Computed values

The (110) surface plane of tetragonal PtHg (P4/mmm, No. 123) (4.2 Å thick) was studied in r2SCAN meta-GGA, where its mean nearest-neighbour distance equals 2.758 Å, its z_max − z_min of the slab's atomic positions equals 2.688 Å and its shortest interatomic distance equals 2.631 Å.
The (100) surface plane of tetragonal V₂Pd (P4/nmm, No. 129) (4.4 Å thick) was studied in r²SCAN+D3(BJ), where its vacuum work function equals 4.05 eV.
Within GGA-PBEsol, the (112̄0) surface plane of trigonal TaTi₂C₃ (P3̄m1, No. 164) (9.2 Å thick) is found to have a vacuum work function of 4.03 eV.
The point defect Zn_Sn in alpha-Sn (sublattice concentration 1/32) was studied in DFT-LDA (remark: doubtful), where its mean density of states in a window of roughly ±0.4 eV centred on E_F equals 0.280 states/eV per atom.
Within r2SCAN meta-GGA, the point defect P_Te (site 3 of 3) in a sheet of Sb₄STe₅ (sublattice concentration 1/10) is found to have a vacuum work function of 5.07 eV.
Within WC, NaSr2Pb2B3N6 (Fmmm) (remark: doubtful: it includes the strain energy of another functional's geometry) is found to have a ΔE_f of -0.63 eV per atom.
The (112̄0) surface plane of rhombohedral Li₄BaAs₂ (R3̄m, No. 166) (11.1 Å thick) was studied in HISS, where its ionization potential (IP) equals 4.09 eV.
Within HSE06+BSE, tetragonal NaTlCl₄ (I4₁/a, No. 88) is found to have a binding energy of the lowest zero-momentum exciton of 0.931 eV and a lowest bright exciton energy of 2.466 eV.